Calculated properties

| compound | system | functional | electronic energy of the S = 3 state relative to the S = 2 state [eV] |
|---|---|---|---|
| gaseous Mn(OH)(Me-amd)⁺ | quintet, cation of: (N,N'-dimethylacetamidinato)(hydroxo)manganese | ωB97M-V//ωB97X-D3(BJ) | 0.30 |